First-principles data

Heusler Co2HfSn [Fm-3m], double counting: fixed, kelvin: 600 by PBEsol+DMFT at 600 K with a fixed double counting, paramagnetic -> paramagnet's gap by DMFT 0.0 eV, mass enhancement by DMFT 2.1, electronic heat capacity coefficient γ by DMFT, per formula unit 24.4 mJ/(mol K²), paramagnet's largest lasting local moment along one axis by DMFT 0.5 μB, largest instantaneous local moment along one axis by DMFT 1.44 μB